Task: estimate the r²SCAN on HSE06 geometries result for a N vacancy defect in c-BN (charge +2, spin 1/2, about Td symmetry, nucleus: B with 4 N at 1.55 to 1.57 Å, 2.57 Å from the atom with the most spin, mean of 12 alike) (remark: the sign means little, as η is near 1).
Answer: nuclear quadrupole coupling constant of ¹¹B 0.36 MHz

Task: estimate the HSE06 result for B on C's site next to interstitial F in 4H-SiC (P63mc) (4H polytype, charge +1, spin 1/2, on the quasi-cubic site of C, about Cs symmetry, nucleus: B with 1 F at 1.43 Å and 3 Si at 1.92 to 2.08 Å, part of the defect and with the most spin).
Answer: nuclear quadrupole coupling constant of ¹¹B -3.61 MHz, electric field gradient asymmetry parameter 0.64, net spin within the atom's Voronoi cell 0.375 electrons, N_s↑ − N_s↓ in the atom's PAW sphere 0.012 electrons and p contribution to the site's PAW-sphere spin magnetisation 0.218 electrons